Computed values

Crystal  Symmetry  Case  Method  Result
Au2LiP2Yb  P-3m1  -  WC  electronic DOS in a window of about ±0.2 eV centered on the Fermi energy 1.347 states/eV per atom
AsPd2Rh2Sb  P4mm  uniaxially strained by -2% along [110]  MS-B86bl  electronic DOS in a window of about ±0.2 eV centered on the Fermi energy 0.155 states/eV per atom
AsCeORu  P4/nmm  -  MS1  electronic DOS in a window of about ±0.2 eV centered on the Fermi energy 0.754 states/eV per atom; spin polarization near the Fermi level 74.15 %; largest atomic spin magnetic moment 0.659 μ_B
Pd2W3  I4/mmm  constrained to the Nb3Pd2 lattice  DFT-PBEsol  electronic DOS in a window of about ±0.2 eV centered on the Fermi energy 0.798 states/eV per atom